Simulation summary

Within harmonic transition-state theory on RPBE//rev-vdW-DF2, *MoO2(CH3)Br + *H → *MoO2Br + *CH4 on Mo(321) (remark: only an estimate, as no saddle converged) is found to have a log10 of the forward reaction rate per site in s⁻¹ at unit coverages and 200 °C of -1.9, a log10 of the forward reaction rate per site in s⁻¹ at unit coverages and 300 °C of 0.7, a log10 of the forward reaction rate per site in s⁻¹ at unit coverages and 400 °C of 2.5 and a log10 of the site-normalized backward rate constant in s⁻¹ at unit coverages, 300 °C of -0.6.
*CHCHCHCCH → *CHCHCHC + *CH on the Si-terminated (111) facet of CoSi2 was studied in harmonic transition-state theory on optB88-vdW//rev-vdW-DF2 (remark: the same calculation in rev-vdW-DF2 missed its lab check on barriers; the surface itself rearranges), where its log10 k_fwd (s⁻¹) at 200 °C equals -8.0, its log10 k_fwd (s⁻¹) at 300 °C equals -4.3, its log10 k_fwd (s⁻¹) at 400 °C equals -1.7 and its log10 of the site-normalized backward rate constant in s⁻¹ at unit coverages, 300 °C equals 8.6.
Within harmonic transition-state theory on rev-vdW-DF2, TiI4* + H* -> TiI3* + HI* on N/Ti-terminated TiN (100) (remark: this method missed its lab check on barriers; an adsorbed state has a lower form, perhaps behind a barrier; a lower path, on which other bonds change too, may exist; DFT didn't follow the whole path) is found to have a log10 of the forward reaction rate per site in s⁻¹ at unit coverages and 200 °C of 7.5, a log10 of the forward reaction rate per site in s⁻¹ at unit coverages and 300 °C of 8.3 and a log10 of the forward reaction rate per site in s⁻¹ at unit coverages and 400 °C of 8.8.
the reaction Ti(N(CH3)2)4* + H* → Ti(N(CH3)2)3* + HN(CH3)2* on Si-terminated C49-TiSi2(021) (axes a < c < b) was studied in harmonic transition-state theory on rev-vdW-DF2 (remark: this method missed its lab check on barriers; the saddle is only one stage's, and another may be higher; DFT didn't follow the whole path), where its log10 of the forward reaction rate per site in s⁻¹ at unit coverages and 200 °C equals 3.3, its log10 of the forward reaction rate per site in s⁻¹ at unit coverages and 300 °C equals 5.3, its log10 of the forward reaction rate per site in s⁻¹ at unit coverages and 400 °C equals 6.6 and its log10 of the site-normalized backward rate constant in s⁻¹ at unit coverages, 300 °C equals -0.8.
the reaction Mo(NH3)Br2* → Mo(NH3)Br* + Br* on Mo/N-terminated β-Mo2N(001) was studied in harmonic transition-state theory on r2SCAN+rVV10//rev-vdW-DF2 (remark: the same calculation in rev-vdW-DF2 missed its lab check on barriers), where its log10 k_fwd (s⁻¹) at 200 °C equals 7.0, its log10 k_fwd (s⁻¹) at 300 °C equals 8.0, its log10 k_fwd (s⁻¹) at 400 °C equals 8.7 and its log10 of the site-normalized backward rate constant in s⁻¹ at unit coverages, 300 °C equals 8.2.
CFO(a) → CF(a) + O(a) on the Co(0001) facet was studied in harmonic transition-state theory on r2SCAN+rVV10//rev-vdW-DF2 (remark: the same calculation in rev-vdW-DF2 missed its lab check on barriers), where its log10 k_fwd (s⁻¹) at 200 °C equals 3.4, its log10 k_fwd (s⁻¹) at 300 °C equals 5.0, its log10 k_fwd (s⁻¹) at 400 °C equals 6.1 and its log10 of the site-normalized backward rate constant in s⁻¹ at unit coverages, 300 °C equals 2.8.
Within harmonic transition-state theory on rev-vdW-DF2, the reaction Al(Me-amd)(CH3)2* → Al(Me-amd)(CH3)* + CH3* on Al/Rh-terminated RhAl(110) (Me-amd: N,N'-dimethylacetamidinate) (remark: this method missed its lab check on barriers) is found to have a log10 k_fwd (s⁻¹) at 200 °C of 11.2, a log10 k_fwd (s⁻¹) at 300 °C of 11.4, a log10 k_fwd (s⁻¹) at 400 °C of 11.6, a log10 of the site-normalized backward rate constant in s⁻¹ at unit coverages, 300 °C of 6.9 and a log₁₀ of the surface reaction probability per collision from the gas phase at 300 °C of 0.0.
Within harmonic transition-state theory on r2SCAN+rVV10//rev-vdW-DF2, the reaction CH2NH2* → CH2NH* + H* on Ru(0001) (remark: the same calculation in rev-vdW-DF2 missed its lab check on barriers) is found to have a log10 k_fwd (s⁻¹) at 200 °C of 2.3, a log10 k_fwd (s⁻¹) at 300 °C of 4.2, a log10 k_fwd (s⁻¹) at 400 °C of 5.5 and a log10 of the site-normalized backward rate constant in s⁻¹ at unit coverages, 300 °C of 1.0.
the decomposition of chemisorbed or physisorbed AlCl3 to surface-bound AlCl2 and Cl on Al/Ir-terminated IrAl(110) was studied in harmonic transition-state theory on RPBE//rev-vdW-DF2 (remark: the saddle is mainly another motion than the bond's breaking), where its log10 k_fwd (s⁻¹) at 200 °C equals 9.0, its log10 k_fwd (s⁻¹) at 300 °C equals 9.6, its log10 k_fwd (s⁻¹) at 400 °C equals 10.1, its log10 of the site-normalized backward rate constant in s⁻¹ at unit coverages, 300 °C equals 8.9 and its log₁₀ of the surface reaction probability per collision from the gas phase at 300 °C equals 0.0.
Within harmonic transition-state theory on rev-vdW-DF2, the reaction of adsorbed Si3H8 with adsorbed F to give adsorbed SiH3SiH2SiH2 and HF on silicon-terminated PtSi(011) (lattice constants b < a < c) (remark: this method missed its lab check on barriers; only an estimate, as no saddle converged) is found to have a log10 of the forward reaction rate per site in s⁻¹ at unit coverages and 200 °C of -5.7, a log10 of the forward reaction rate per site in s⁻¹ at unit coverages and 300 °C of -2.5, a log10 of the forward reaction rate per site in s⁻¹ at unit coverages and 400 °C of -0.3 and a log10 of the site-normalized backward rate constant in s⁻¹ at unit coverages, 300 °C of 4.3.
the bond scission of adsorbed SiI2CH3 that gives CH3* and SiI2* on Si-terminated WSi2(112) with the tetragonal crystal structure was studied in harmonic transition-state theory on rev-vdW-DF2 (remark: this method missed its lab check on barriers; only an estimate, as no saddle converged), where its log10 k_fwd (s⁻¹) at 200 °C equals 2.7, its log10 k_fwd (s⁻¹) at 300 °C equals 4.4 and its log10 k_fwd (s⁻¹) at 400 °C equals 5.6.
Within harmonic transition-state theory on rev-vdW-DF2, the reaction CH3C(C)CH3* → CH3C(C)CH2* + H* on Rh(111) (remark: this method missed its lab check on barriers) is found to have a log10 k_fwd (s⁻¹) at 200 °C of 6.5, a log10 k_fwd (s⁻¹) at 300 °C of 7.6, a log10 k_fwd (s⁻¹) at 400 °C of 8.4 and a log10 of the site-normalized backward rate constant in s⁻¹ at unit coverages, 300 °C of 7.2.
the decomposition of CH2N* into HCN* and H* over Ni/Si-terminated NiSi(010) (lattice constants ordered b < a < c) was studied in harmonic transition-state theory on r2SCAN+rVV10//rev-vdW-DF2 (remark: the same calculation in rev-vdW-DF2 missed its lab check on barriers), where its log10 k_fwd (s⁻¹) at 200 °C equals 3.6, its log10 k_fwd (s⁻¹) at 300 °C equals 5.3, its log10 k_fwd (s⁻¹) at 400 °C equals 6.6 and its log10 of the site-normalized backward rate constant in s⁻¹ at unit coverages, 300 °C equals 3.7.
the reaction tmeda* + O* → CH3N(CH3)CH2CHN(CH3)CH3* + OH* on Ni(111) (tmeda: tetramethylethylenediamine) was studied in harmonic transition-state theory on RPBE//rev-vdW-DF2, where its log10 of the forward reaction rate per site in s⁻¹ at unit coverages and 200 °C equals -2.9, its log10 of the forward reaction rate per site in s⁻¹ at unit coverages and 300 °C equals -0.1, its log10 of the forward reaction rate per site in s⁻¹ at unit coverages and 400 °C equals 1.8 and its log10 of the site-normalized backward rate constant in s⁻¹ at unit coverages, 300 °C equals 1.1.
the reaction AlF2I* → AlF2* + I* on Al-terminated Al3Ti(110) was studied in harmonic transition-state theory on r2SCAN+rVV10//rev-vdW-DF2 (remark: the same calculation in rev-vdW-DF2 missed its lab check on barriers), where its log10 k_fwd (s⁻¹) at 200 °C equals 9.6, its log10 k_fwd (s⁻¹) at 300 °C equals 10.2, its log10 k_fwd (s⁻¹) at 400 °C equals 10.6, its log10 of the site-normalized backward rate constant in s⁻¹ at unit coverages, 300 °C equals 11.9 and its log₁₀ of the surface reaction probability per collision from the gas phase at 300 °C equals 0.0.
Within harmonic transition-state theory on rev-vdW-DF2, the reaction Cu(hfac)2* → Cu(hfac)* + hfac* on Al-terminated θ-CuAl2(001) precovered with 3.8 CH3 per nm² (1.83 nm² cell, hfac: hexafluoroacetylacetonate) (remark: this method missed its lab check on clean surfaces' barriers; the surface itself rearranges; it may split as it lands; the saddle has no imaginary mode on a rigid slab; the search may have missed a lower arrangement of the layer; may be too fast, as any rise to the separated fragments isn't counted) is found to have a log10 k_fwd (s⁻¹) at 200 °C of 11.0, a log10 k_fwd (s⁻¹) at 300 °C of 11.2 and a log10 k_fwd (s⁻¹) at 400 °C of 11.4.
Within harmonic transition-state theory on optB88-vdW//rev-vdW-DF2, C2H6* → 2 CH3* on Si-terminated NiSi2(111) (remark: the same calculation in rev-vdW-DF2 missed its lab check on barriers) is found to have a log10 k_fwd (s⁻¹) at 200 °C of -9.8, a log10 k_fwd (s⁻¹) at 300 °C of -5.9, a log10 k_fwd (s⁻¹) at 400 °C of -3.1, a log10 of the site-normalized backward rate constant in s⁻¹ at unit coverages, 300 °C of -13.7 and a log₁₀ of the surface reaction probability per collision from the gas phase at 300 °C of -17.7.
Within harmonic transition-state theory on r2SCAN+rVV10//rev-vdW-DF2, the reaction Ni(CO)3* → Ni(CO)2* + CO* on Ni-terminated δ-Ni2Si(100) (axes b < a < c) (remark: the same calculation in rev-vdW-DF2 missed its lab check on barriers) is found to have a log10 k_fwd (s⁻¹) at 200 °C of 8.2, a log10 k_fwd (s⁻¹) at 300 °C of 9.1, a log10 k_fwd (s⁻¹) at 400 °C of 9.7 and a log10 of the site-normalized backward rate constant in s⁻¹ at unit coverages, 300 °C of 6.7.
Within harmonic transition-state theory on rev-vdW-DF2, the reaction CH2C(CH2)C(CH2)CH2* → CH2C(CH)C(CH2)CH2* + H* on Ru/Si-terminated CsCl-type RuSi(110) (remark: this method missed its lab check on barriers) is found to have a log10 k_fwd (s⁻¹) at 200 °C of 3.5, a log10 k_fwd (s⁻¹) at 300 °C of 5.1, a log10 k_fwd (s⁻¹) at 400 °C of 6.2 and a log10 of the site-normalized backward rate constant in s⁻¹ at unit coverages, 300 °C of 8.9.
Within harmonic transition-state theory on r2SCAN+rVV10//rev-vdW-DF2, the reaction SiBrCl* → SiBr* + Cl* on Si-terminated Mo3Si(110) (remark: the same calculation in rev-vdW-DF2 missed its lab check on barriers) is found to have a log10 k_fwd (s⁻¹) at 200 °C of 7.0, a log10 k_fwd (s⁻¹) at 300 °C of 8.0, a log10 k_fwd (s⁻¹) at 400 °C of 8.7 and a log10 of the site-normalized backward rate constant in s⁻¹ at unit coverages, 300 °C of 8.3.
the Langmuir–Hinshelwood step MoO(OH)Br2* + H* → MoOBr2* + H2O* on the Si-terminated (10-11) plane of hexagonal-phase MoSi2 was studied in harmonic transition-state theory on rev-vdW-DF2 (remark: this method missed its lab check on barriers; only an estimate, as no saddle converged), where its log10 of the forward reaction rate per site in s⁻¹ at unit coverages and 200 °C equals 0.6, its log10 of the forward reaction rate per site in s⁻¹ at unit coverages and 300 °C equals 2.8, its log10 of the forward reaction rate per site in s⁻¹ at unit coverages and 400 °C equals 4.3 and its log10 of the site-normalized backward rate constant in s⁻¹ at unit coverages, 300 °C equals 5.4.
Within harmonic transition-state theory on optB88-vdW//rev-vdW-DF2, *SiCl2N(C(CH3)(NCH3))(CH3) dissociation to *Me-amd + *SiCl2 on the Si termination of IrSi(011) (unit cell with b < a < c) (Me-amd: N,N'-dimethylacetamidinate) (remark: the same calculation in rev-vdW-DF2 missed its lab check on barriers) is found to have a log10 k_fwd (s⁻¹) at 200 °C of 3.8, a log10 k_fwd (s⁻¹) at 300 °C of 5.1, a log10 k_fwd (s⁻¹) at 400 °C of 6.1 and a log10 of the site-normalized backward rate constant in s⁻¹ at unit coverages, 300 °C of 3.6.
Within harmonic transition-state theory on optB88-vdW//rev-vdW-DF2, C2H4* → 2 CH2* on Si-terminated TaSi2(10-12) (remark: the same calculation in rev-vdW-DF2 missed its lab check on barriers; the surface itself rearranges) is found to have a log10 k_fwd (s⁻¹) at 200 °C of 4.1, a log10 k_fwd (s⁻¹) at 300 °C of 5.8, a log10 k_fwd (s⁻¹) at 400 °C of 6.9, a log10 of the site-normalized backward rate constant in s⁻¹ at unit coverages, 300 °C of 2.0 and a log₁₀ of the surface reaction probability per collision from the gas phase at 300 °C of -3.1.
the step W(CH3)* + H* ⟶ CH4* + W* on the W(110) slab was studied in harmonic transition-state theory on r2SCAN+rVV10//rev-vdW-DF2 (remark: the same calculation in rev-vdW-DF2 missed its lab check on barriers; only an estimate, as no saddle converged), where its log10 of the forward reaction rate per site in s⁻¹ at unit coverages and 200 °C equals 2.1, its log10 of the forward reaction rate per site in s⁻¹ at unit coverages and 300 °C equals 3.9, its log10 of the forward reaction rate per site in s⁻¹ at unit coverages and 400 °C equals 5.2 and its log10 of the site-normalized backward rate constant in s⁻¹ at unit coverages, 300 °C equals 9.5.